Simulation summary

r2SCAN gives the wurtzite indium phosphide (10-10) surface (space group P63mc, No. 186) (14.2 Å film) a surface energy of 0.6 J m⁻². In experiments on InP (F-43m), the surface energy is 0.86 J/m² (single crystal, (110) face, indentation bend fracture). RPBE gives In4Te3 (space group R-3m) (remark: doubtful) a DOS within ~0.4 eV of EF of 0.443 states/eV per atom. PBE gives a thin film exposing the (110) face of iron platinum (about 8 Å thick) a DOS within ~0.2 eV of EF of 1.088 states/eV per atom, a spin polarization near EF of -51.51 % and a highest spin moment of any atom of 3.035 μB. PBEsol gives the (110) face of hafnium titanium nitride HfTiN2 (space group P4/mmm, No. 123) (8.8 Å film) an E_vac − EF of 2.4 eV. PBEsol predicts that neutral antisite Ir on the Pa sublattice in intermetallic PaIr3 (space group P4/mmm, No. 123) (under +2.4% of biaxial strain in the (001) plane, 32-atom cell) has a DOS within ~0.4 eV of EF of 0.758 states/eV per atom. PBEsol gives a neutral O vacancy (site 3 of 5) in hafnium tungsten oxide HfWO5 (space group Pm, No. 6) (28-atom cell) an average outward displacement of the defect's nearest neighbors of 0.256 Å and a largest atomic shift in the host crystal of 0.915 Å. LDA (VWN) gives the zirconium niobium carbide Zr2NbC3 (space group Immm, No. 71) a DOS within ~0.4 eV of EF of 0.272 states/eV per atom. LDA gives SnSTe (space group Pm, No. 6) (remark: doubtful: it includes the strain energy of another functional's geometry) a ΔHf of -0.2 eV per atom. SCAN predicts that gallium phosphide has a theoretical bandgap of 1.9 eV. In the lab, it shows a band gap of 2.3 eV (zincblende, 300 K). PBEsol predicts that a (110) film of SrS (about 8 Å thick, with Ca for the outermost Sr) has an ionization energy of 4.7 eV. PET-OMAD-S (machine-learned potential) gives the zirconium titanium nitride ZrTi4N5 (space group I4/m, No. 87) an elastic stiffness constant C44 of 109.4 GPa, a ν_VRH of 0.256, a longitudinal wave velocity of the polycrystalline aggregate of 8.646 km s⁻¹, an aggregate shear-wave velocity VS of 4.950 km s⁻¹ and a Debye temperature derived from elastic moduli of 763.9 K. PW91 predicts that a neutral Si vacancy (site 1 of 4) in Si4Ge3Sn (space group Pmm2, No. 25) (32-atom cell, from the pure elements) (remark: doubtful) has a formation enthalpy of 2.9 eV.